BaPt2Sn2 (I4/mmm); r2SCAN (remark: without LO-TO splitting); highest-frequency Γ mode without LO–TO splitting: 173 cm⁻¹
β-Si3N4, uniaxial strain ε = -1% along [0001]; HSE06; calculated smallest direct gap: 6.167 eV [measured: unstrained Si3N4 (γ, spinel, Fd-3m): band gap 5.05 eV (direct)]
monoclinic Cd5ZnSeS3Te2 (#8), -2% isotropic strain within the (010) plane; HISS+SOC; average volume per atom: 27.1 Å^3/atom
tetragonal HfCuAl (#129), in the HfCuSn lattice; HSE06; density of states within about 0.2 eV of the Fermi energy: 0.630 states/eV per atom